Computed values

zinc-blende ZnO
functional: PBE+D3(BJ)
directionally averaged hole effective mass (harmonic mean): 0.355 m_e
expt.: ZnO (P63mc): hole mass 0.59 m_e (overall value)